Calculated properties

[r2SCAN] cubic CaSr7 in Fm-3m: Vzz at the Ca nucleus = 0.00 ×10²¹ V/m²